Calculated properties

- zinc-blende AlAs, Ni at the Al position, defect conc. 1E20/cm³, zero charge, 3 unpaired e⁻, temp. 300 K, relaxation-time approx.: HSE06 (partly with r²SCAN force constants) + T-matrix and Boltzmann transport (remark: the same calculation in r2SCAN missed its lab check; leaves out scattering by the defect's spin or reorientation) ν at 50% cumulative κ_L 1.7 THz, MFP below which phonons contribute 50% of the lattice thermal conductivity 340 nm
- diamond cubic Si, Ni substitutional, q = -1, 1 unpaired spin, defect density 1e20 cm⁻³, RTA at 300 K without phonon-carrier scattering: HSE06 (partly with r²SCAN force constants) + T-matrix and Boltzmann transport (remark: the same calculation in r2SCAN missed its lab check on dopants that give free carriers; leaves out scattering by the defect's spin or reorientation; rough, as its electronic state depends on the k-points) ν at 50% cumulative κ_L 4.6 THz, MFP below which phonons contribute 50% of the lattice thermal conductivity 41 nm
- zinc-blende AlP (F-43m), interstitial B, charge +1, no free-carrier scattering, 1e20 defects/cm³, 300 K, relaxation-time approximation: HSE06 (partly with r²SCAN force constants) + T-matrix and Boltzmann transport (remark: the same calculation in r2SCAN missed its lab check on dopants that give free carriers; the defect's scattering is probably a little low; from a small supercell, whose images affect the defect strongly) ν at 50% cumulative κ_L 2.7 THz, MFP below which phonons contribute 50% of the lattice thermal conductivity 100 nm
- corundum-type Ga2O3, F at an interstitial site, charge state -1, free-carrier scattering neglected, defect concentration 1 × 10²⁰ cm⁻³, T = 300 K, RTA: HSE06 (partly with r²SCAN force constants) + T-matrix and Boltzmann transport (remark: the same calculation in r2SCAN missed its lab check on dopants that give free carriers; the defect's scattering is probably a little low) ν at 50% cumulative κ_L 2.5 THz, MFP below which phonons contribute 50% of the lattice thermal conductivity 60 nm